{"formula": "Sc6BSe5", "sg": "C2/m, #12", "case": "Br on the Se site (site 3 of 3), 1 out of 15", "xc": "DFT-LDA", "remark": "doubtful: it includes the strain energy of another functional's geometry", "substitution energy [eV]": 0.75}
{"formula": "Pd2TlSe3", "sg": "P-3m1, #164", "case": "Ir on the Pd site (6-fold site), 1 out of 12", "xc": "hybrid DFT (HSE06)", "remark": "doubtful: it includes the strain energy of another functional's geometry", "substitution energy [eV]": 0.36}
{"formula": "Pt2CuAl3", "sg": "P-4m2, #115", "case": "Ge on the Al site (next to 4 Pt), 1 out of 12", "xc": "DFT-LDA", "remark": "doubtful: it includes the strain energy of another functional's geometry", "substitution energy [eV]": 0.77}
{"formula": "beta-gallium(II) sulfide", "sg": "P6_3/mmc, #194", "case": "Al on the Ga site, 1 out of 16", "xc": "rMS-RPBEl", "remark": "doubtful: it includes the strain energy of another functional's geometry", "substitution energy [eV]": -0.63}
{"formula": "Ta3B4", "sg": "Immm, #71", "case": "Mo on the Ta site (12-fold site), 1 out of 15", "xc": "DFT (r2SCAN)", "substitution energy [eV]": 1.32}
{"formula": "InGaSb2", "sg": "Pmn2_1, #31", "case": "Al on the In site (site 2 of 2), 1 out of 8", "xc": "DFT (PBEsol)", "substitution energy [eV]": -0.06}
{"formula": "Nb3Au", "sg": "Pm-3n", "case": "Mo substituting for Au, 1 in 8", "xc": "r2SCAN+rVV10", "substitution energy [eV]": -0.12}
{"formula": "Zr2Sn2S5Se3", "sg": "P3m1, #156", "case": "As on the S site (site 4 of 5), 1 out of 20", "xc": "r2SCAN+D3(BJ)", "substitution energy [eV]": 2.91}